{"compound": "Y2PdSe", "space_group": "R-3m", "method": "r²SCAN+rVV10", "atomic volume [Å³/atom]": 24}